Calculated properties

crystal & case & theory & entropy of reaction at 298 K and 1 bar [J/(mol K)] & zero-point vibrational energy contribution to the heat of reaction [kJ/mol] \\
\hline
ZrCl$_4$ + Si$_2$H$_6$ → ZrHCl$_3$ + SiH$_3$SiH$_2$Cl (gas-phase ligand exchange) & - & ωB97X-D3(BJ) & 29.5 & -1.9 \\
gas-phase abstraction Ru(PhEt)(chd) + H → Ru(cyclo[C(CH2CH2)CHCHCHCHCH])(chd) + H2 & PhEt: ethylbenzene, chd: 1,3-cyclohexadiene & ωB97X-D3(BJ) & 21.0 & -12.7 \\
the gas-phase protolysis Pt(MeCp)(CH3)3 + HI → Pt(MeCp)(CH3)2I + CH4 & - & ωB97X-D3(BJ) & -21.7 & 10.8 \\
Rh(CH$_2$CHCH$_2$)$_3$ + AlI$_3$ → Rh(CH$_2$CHCH$_2$)$_2$I + Al(CH$_2$CHCH$_2$)I$_2$ (gas-phase ligand exchange) & - & ωB97X-D3(BJ) & 37.6 & -3.2 \\